DFT results

r2SCAN+rVV10 run on SiMe3(NHSiMe3) adsorbed on bare W(110), 0.88 intact molecules per nm² (remark: at best metastable, as a reacted form is lower in r2SCAN+rVV10) finished: minimum C-W distance between adsorbate C and surface W = 2.65 Å, minimum N-W distance between adsorbate N and surface W = 2.56 Å, minimum H-W distance between adsorbate H and surface W = 2.17 Å, maximum adsorption-induced Si–N bond length change = 0.070 Å, maximum adsorption-induced C–H bond length change = 0.026 Å, maximum adsorption-induced N–H bond length change = 0.017 Å